Computed values

| formula | case | functional | remark | result |
|---|---|---|---|---|
| pristine tantalum (110) substrate | surface Ta atom (bonded to H and 10 Ta, and to C of the adsorbate; 0.1 Å above the adsorbate-free surface's top heavy atom; one of 3 alike) beside reacted MgCp2 (split into C10H8Mg (on Ta) and 2 × H (on Ta)), areal coverage of 0.81 per square nanometer | r2SCAN+rVV10 | other products may be lower | r(Ta-H) 2.08 Å; shortest Ta–Ta bond length 2.82 Å; longest Ta-Ta bond distance 3.32 Å; substrate–adsorbate bond distance d(Ta–C) 2.26 Å |
| distorted cubic TaN(100) without adsorbates | surface Ta atom (bonded to H and 5 N; 0.6 Å below the adsorbate-free surface's top heavy atom; one of 3 alike) beside reacted SiH3Cl (split into SiH2 (on N and Ta), H (on Ta) and Cl (on Ta)), areal coverage of 0.65 per square nanometer | r2SCAN+rVV10 | the thin slab distorts; the surface is metastable, as it has a lower form; other products may be lower | r(Ta-H) 1.96 Å; length of the shortest tantalum–nitrogen bond 2.21 Å; maximum Ta–N bond length 2.35 Å |